## step HI* + Cl* → HCl* + I* on Ru(0001) with a preadsorbed Cl coverage of 7.9 nm⁻², 1.02 nm² surface supercell
harmonic transition-state theory on optB88-vdW//rev-vdW-DF2 results
remark: the same calculation in rev-vdW-DF2 missed its lab check on clean surfaces' barriers; the barrier may be too high, as the path starts above the reactants' lowest state
log10 of the backward rate constant in s⁻¹ (300 °C, per site at unit coverages): -0.9

## fully strained In₀.₅Ga₀.₅P on (001) GaAs, mean line of the regular Ga atoms inside the GaAs in a stack
HSE06 ΔSCF results
remark: one small model of the interface; the alloy is an ordered stand-in
difference of the Ga 2p binding energy from that of gaseous GaCl3 (the solid's counted from the valence band maximum of GaAs, and the gas's from the vacuum level): -9.68 eV

## anatase TiO₂ supercell of 12 formula units containing 3 substitutional Ga (Ti site) and 1 interstitial Ga, lowest-energy configuration found, zero stress, space group P1, axes of the ideal anatase cell with a ≤ b
PBEsol on r²SCAN+rVV10 geometries results
remark: not checked against measurements
mean Born effective charge of O along a: -2.81 e
mean Born effective charge of O along b: -2.78 e
mean Born effective charge of O along c: -2.56 e

## vacuum-separated Hf₀.₅Zr₀.₅O₂ (110) slab containing 6 cation planes and constructed from the non-centrosymmetric orthorhombic structure (space group Pca2_1), spontaneous polarization along c, Hf/Zr/Hf/Zr plane sequence, bare slab
r²SCAN+rVV10 results
remark: not checked against measurements
spacing between cation layers 1 and 2 (counted from the surface, mean of both faces): 1.280 Å
spacing between cation layers 2 and 3 (counted from the surface, mean of both faces): 2.256 Å
spacing between cation layers 3 and 4 (counted from the surface, mean of both faces): 1.423 Å

## a free-standing (110) film of 6 cation layers cut from tetragonal (P42/nmc) HfO2, indexed on a 3.6 × 3.6 × 5.2 Å cell, with 1 H2O taken up on each face per 26 Å² cell
one-shot HSE06 on r²SCAN+rVV10 orbitals and geometries results
remark: not checked against measurements; it may have no barrier to the lower form; only metastable
energy relative to the bulk monoclinic (P21/c) phase and free H2O at 0 K: 362.9 meV per cation

## the aqueous oxidation of the Ga-As bond of GaCl2(H2O)-AsH2 (a cluster model of GaAs) by H2O2, 3 further explicit waters, etchant at 1 mol/L, multistep oxidation
r²SCAN-D4/SMD//B3LYP-D4 results
remark: this method missed its lab check; the change with temperature is unreliable; B3LYP-D4 and ωB97M-V disagree, so the saddle may be misplaced; the metal has fewer neighbors than in many solids, so may react far more easily than its film; the metal may hold too few waters; ωB97M-V's barriers on metals are below measured ones
log10 of the Eyring rate per bond in s⁻¹ (80 °C, 1 mol/L of etchant): 4.9

## reaction 4 CoSi(s) + [CoCl2]2(g) → 3 Co2Si(s) + SiCl4(g)
r²SCAN+rVV10//rev-vdW-DF2 results
remark: this method missed its lab check, putting depositions too far uphill
electronic reaction energy: -2.62 eV
reaction free energy with each gas at 1 bar (200 °C): -2.24 eV
reaction free energy with each gas at 1 bar (300 °C): -2.16 eV
reaction free energy with each gas at 1 bar (400 °C): -2.09 eV

## elementary reaction TaNI₂* + H* → TaNI* + HI* on ε-TaN(101̄1) with N termination
harmonic transition-state theory on RPBE//rev-vdW-DF2 results
remark: only an estimate, as no saddle converged
log10 of the forward rate constant in s⁻¹ (200 °C, per site at unit coverages): -13.0
log10 of the forward rate constant in s⁻¹ (300 °C, per site at unit coverages): -8.5
log10 of the forward rate constant in s⁻¹ (400 °C, per site at unit coverages): -5.4
log10 of the backward rate constant in s⁻¹ (300 °C, per site at unit coverages): 11.0

## amorphous HfO₂ on an amorphous InGa₃Zn₂O₈ substrate, O atom (bonded to 3 Hf at 2.10 to 2.12 Å; 1.7 Å into the amorphous HfO2 from the interface) in a stack
HSE06 ΔSCF results
remark: atoms' shifts narrowly missed their lab check; one small model of the interface; includes this model's interface dipole
core-level O 1s binding-energy shift (relative to the mean line inside the amorphous InGa3Zn2O8): -0.47 eV

## GeSi3 (space group P-4m2), La on Ge's site, an ordered alloy
HSE06 results
distance from the La atom to its nearest neighbour, Si (charge +1): 2.85 Å
displacement of the La atom from the lattice site (charge +1): 1.07 Å
distance from the La atom to its nearest neighbour, Si (charge -1): 2.82 Å
displacement of the La atom from the lattice site (charge -1): 1.05 Å

## SiH₂Cl₂ on rutile-phase SnO₂(110) bearing 4.7 singly coordinated OH and 4.7 bridging OH per nm², molecular adsorbate, areal density 0.78 nm⁻²
HSE06-D3//r²SCAN+rVV10 results
remark: not checked against measurements; depends on the slab's thickness
adsorption energy (negative if bound): -0.52 eV

## reactant complex of the gas-phase reaction CoCp(CO)2 + Si(OH)(NH2)3 → Co(OSi(NH2)3)(CO)2 + CpH, singlet; second reactant: a molecular model of a silanol on nitride; surface modeled: silicon nitride
ωB97X-D3(BJ) results
entropy at 298 K and 1 bar relative to the separated reactants: -179.5 J/(mol K)
total Hirshfeld charge on the first reactant's atoms: 0.08 e

## gaseous GaMe3(SMe2), name: (dimethyl sulfide)trimethylgallium
ωB97M-V//ωB97X-D3(BJ) results
remark: not checked against measurements
vertical ionization energy: 8.85 eV
adiabatic ionization energy: 7.77 eV
adiabatic electron affinity (the anion is in loosely held pieces): 0.09 eV

## CH₂ adsorbed on the clean Ir(111) surface, molecular adsorbate, areal density 0.98 nm⁻²
RPBE results
remark: the same calculation in r2SCAN+rVV10 missed its lab check; at best metastable, as a reacted form is lower in r2SCAN+rVV10
adsorption energy (negative if bound): -3.83 eV

## amorphous In-Ga-Zn oxide (In:Ga:Zn = 1:1:4), Zn atom (bonded to 4 O; 2.61 Å from the defect) at interstitial H (charge -1; as H on metal; nearest metals Ga at 1.6 Å, Zn at 2.6 Å, Zn at 2.9 Å, Zn at 3.0 Å and Zn at 3.0 Å)
r2SCAN results
remark: not checked against measurements; a learned potential made the glass; usually not the lowest form at this charge; without the cell's charged background, about 0.2 eV higher per unit of positive charge; with the core hole its sign may differ
initial-state Zn 1s binding-energy shift (relative to its element's mean in the defect-free film): 0.01 eV
initial-state Zn 1s binding-energy shift (relative to the same atom without the defect): 0.06 eV

## amorphous MoO3 with 4.1 OH per nm² (a model of molybdenum's native oxide), reaction O-H* + HfCp(NMe2)3 → O-Hf(C5H5)(NMe2)2* + HNMe2 (HfCp(NMe2)3 = (cyclopentadienyl)tris(dimethylamido)hafnium), 1.46 nm² cell, gas at 10 Pa
transition-state theory on HSE06-D3(BJ)//r²SCAN+rVV10 results
remark: r2SCAN+rVV10 missed its lab check on sticking probabilities; an electron probably moves on adsorption; an upper limit; its electronic state is in doubt; no saddle was found; one patch of a glass that a learned potential made
log10 of the net rate per site in s⁻¹, ignoring competing reactions (150 °C): 4.1
log10 of the net rate per site in s⁻¹, ignoring competing reactions (250 °C): 4.1
log10 of the net rate per site in s⁻¹, ignoring competing reactions (350 °C): 4.0
log10 of the net rate per site in s⁻¹, ignoring competing reactions (450 °C): 4.0

## OH adsorbate on RuAl(100), Al-terminated
rev-vdW-DF2 results
net Bader charge on the adsorbate: -0.94 e
work function change on adsorption (one adsorbate per 1.07 nm²): -0.01 eV
highest harmonic wavenumber of the adsorbate: 3592 cm-1

## a-InGaZnO₄ at a low density of 5.53 g/cm³, Zn atom (with a share of the trapped electrons; neighbours O at 1.94, 1.99 and 1.99 Å; nearest metal Ga at 2.55 Å; 1.75 Å from the defect) at an O vacancy (charge 0; the missing O was bonded to 1 In, 1 Ga and 2 Zn; nearest metals Ga at 1.6 Å, Zn at 1.8 Å, In at 2.2 Å, Zn at 2.6 Å and Ga at 3.5 Å)
HSE06 on r²SCAN geometries results
remark: such values missed their lab check; a learned potential made the glass
quadrupole coupling C_Q of ⁶⁷Zn: 8.1 MHz
field-gradient asymmetry η: 0.80

## an isolated pair of neutral V and Tc atoms, lowest electronic state found, relative to the separate atoms
scalar-relativistic r²SCAN results
remark: not checked against measurements
interaction energy (0.6 Å apart): 934.5 eV
interaction energy (0.7 Å apart): 523.7 eV
interaction energy (0.8 Å apart): 290.0 eV

## SiH₃N(CH₃)₂ adsorbate on Mo₃Si(110), Si-terminated
detailed balance with unit sticking on r²SCAN+rVV10//rev-vdW-DF2 results
remark: the same calculation in rev-vdW-DF2 missed its lab check on binding energies
log10 of the desorption rate constant in s⁻¹ (200 °C): -6.5
log10 of the desorption rate constant in s⁻¹ (300 °C): -2.0
log10 of the desorption rate constant in s⁻¹ (400 °C): 1.1

## LaCoAl₄ (space group Pmma, No. 51), r²SCAN geometry, b < c < a setting
r²SCAN + spin-orbit coupling + Boltzmann transport with a constant relaxation time results
remark: the same calculation in r2SCAN missed its lab check on Hall coefficients for a constant mean free path; a component's sign depends on the scattering that is assumed
ordinary weak-field Hall coefficient at 295 K (negative if electron-like) (field along a): 38.4 ×10⁻¹⁰ m³/C
ordinary weak-field Hall coefficient at 295 K (negative if electron-like) (field along b): 31.2 ×10⁻¹⁰ m³/C
ordinary weak-field Hall coefficient at 295 K (negative if electron-like) (field along c): 64.1 ×10⁻¹⁰ m³/C
ordinary weak-field Hall coefficient at 295 K (negative if electron-like) (averaged over directions): 44.6 ×10⁻¹⁰ m³/C

## pristine W(110), reaction AlMe3 → C3H8Al* + H* (by C-H scission; AlMe3 = trimethylaluminium) at a full inhibitor layer of (dimethylamino)trimethylsilane (bound by SiMe3(NMe2) → SiC5H14N* + ½ H2; 2.0 per nm²), 1.48 nm² surface unit cell
r²SCAN+rVV10 results
remark: not checked against measurements; other bonds change too
reaction energy (from the separated reactants to the adsorbed products): -2.50 eV

## gaseous Ni(CO)3(CNMe), name: tricarbonyl(methyl isocyanide)nickel
ωB97M-V//ωB97X-D3(BJ) results
change in the cation's energy on relaxing from the neutral's geometry: -0.60 eV

## titanium trialuminide (TiAl₃) (space group I4/mmm, No. 139), decohesion between adjacent (001) planes, D022 structure, cut between atomic planes 2.14 Å apart, with Al outermost on one side and Ti and Al on the other
r2SCAN results
remark: r2SCAN probably overstates the clean faces' magnetism
rigid separation energy (at a rigid opening of 0.15 Å): 0.088 J/m²
rigid separation energy (at a rigid opening of 0.3 Å): 0.313 J/m²
rigid separation energy (at a rigid opening of 0.45 Å): 0.620 J/m²
rigid separation energy (at a rigid opening of 0.6 Å): 0.962 J/m²
rigid separation energy (at a rigid opening of 0.68 Å): 1.156 J/m²
rigid separation energy (at a rigid opening of 0.8 Å): 1.445 J/m²

## gas-phase dissociation Rh(acac)(cod) → Rh(acac) + cod, acac: acetylacetonato, cod: 1,5-cyclooctadiene
B2GP-PLYP-D3(BJ)//ωB97X-D3(BJ) results
remark: not checked against measurements; a ground state's spin is unsure
bond dissociation energy at 0 K: 4.31 eV

## dried a-SiO₂ with strained, exposed Si atoms and 1.4 free OH groups per nm², surface O atom (bonded to Si, and to Mo of the adsorbate; 0.2 Å below the adsorbate-free surface's top heavy atom) beside reacted MoOCl4 (inserted into a surface Si-O bond), coverage = 0.69/nm2
HSE06 ΔSCF on r²SCAN+rVV10 geometries results
remark: its lab check passed, but had no case like this; one small patch, and a learned potential made the glass; the surface is metastable, as it has a lower form; other products may be lower
core-level O 1s binding energy (from the vacuum level of the adsorbate-free surface, calibrated to one measured line): 537.56 eV
core-level O 1s binding-energy shift (relative to the substrate's own line): -0.60 eV

## AlMe3 adsorbed on hydroxylated anatase TiO2(001), with 4.7 terminal OH per nm², molecular adsorbate, areal density 0.78 nm⁻²
HSE06-D3//r²SCAN+rVV10 results
remark: not checked against measurements; the real surface's reconstruction is left out; at best metastable, as a reacted form is lower in r2SCAN+rVV10
adsorption energy (against half a free Al2Me6 molecule): -0.94 eV

## layered hexagonal AlN alloyed with Mg and Hf (4.17% and 4.17% of the cation sublattice, respectively), flat layers imposed, fully relaxed, single Al₄₄Mg₂Hf₂N₄₈ SQS
r2SCAN results
remark: not checked against measurements
energy relative to the wurtzite phase: 191.2 meV per formula unit

## TiN (space group Fm-3m), free-standing 1.83 nm thick (111) film, 15 atomic layers, both faces Ti-terminated
r2SCAN results
remark: not checked against measurements; magnetic here, unlike the bulk, perhaps spuriously
excess energy over the bulk crystal (0 K, surplus atoms referred to Ti metal): 0.118 eV/atom
excess energy per nominal surface area (0 K, surplus atoms referred to Ti metal): 1.82 J/m²

## interstitial H in amorphous In-Ga-Zn-O with an In:Ga:Zn atomic ratio of 1:3:6
DD-PBE0 results
remark: a learned potential made the glass; not checked against measurements; some of its traps are shallow in r2SCAN, and may ionise in a larger cell
standard deviation over samples of the transition level (+1/-1, between each charge's most stable site): 0.25 eV

## O vacancy near the interface of orthorhombic Hf₀.₅Zr₀.₅O₂(100) on amorphous SiO₂, 3.0 Å from interface 1 on the o-Hf₀.₅Zr₀.₅O₂ side, site with 2 Hf and 2 Zr neighbours
HSE06 results
remark: one site in one model; this method missed its lab check; includes rebonding
vertical level above valence band of orthorhombic Hf0.5Zr0.5O2 (charge -1 to -2): 5.93 eV
relaxation energy after the vertical transition (charge -1 to -2): 0.75 eV
vertical level above valence band of orthorhombic Hf0.5Zr0.5O2 (charge -2 to -1): 4.22 eV
relaxation energy after the vertical transition (charge -2 to -1): 0.95 eV
mass-weighted displacement ΔQ between the charge states (-1/-2): 3.8 amu^½ Å

## surface reaction CH₃C(CH)CH₂(ads) + O(ads) → CH₃C(CH)CH(ads) + OH(ads) on Mo(321)
harmonic transition-state theory on RPBE//rev-vdW-DF2 results
log10 of the forward rate constant in s⁻¹ (200 °C, per site at unit coverages): 0.2
log10 of the forward rate constant in s⁻¹ (300 °C, per site at unit coverages): 2.4
log10 of the forward rate constant in s⁻¹ (400 °C, per site at unit coverages): 4.0
log10 of the backward rate constant in s⁻¹ (300 °C, per site at unit coverages): 2.7